* iridium monosilicide (Pnma), P hopping between interstitial positions, equilibrium configuration P replacing Si (host Si ejected), highest transition state on the [010] path, 5 Ir and 3 Si nearest neighbours, Si sublattice displaced off ideal sites: r²SCAN minimum P-Ir distance 2.28 angstrom, minimum P-Si distance 2.36 angstrom, distance from P to the nearest ideal Si lattice site (vacant) 1.14 angstrom, P hop length 0.84 angstrom